CaAl4 (I4/mmm): calculated and measured properties

Lattice constant a: calculated: r²SCAN 4.331 Å | expt.: 4.36 Å (BaAl4 type); 4.353 Å (D1_3); 4.35 Å (D1_3); 4.358 Å (BaAl4 type)
Lattice constant c: calculated: r²SCAN 11.2 Å | expt.: 11.092 Å (BaAl4 type); 11.07 Å (D1_3)